First-principles data

When L12 Fe3Ni (-0.5% uniaxial strain along [001]) is calculated with DFT (PBE), the net magnetic moment is 1.72 μB per atom.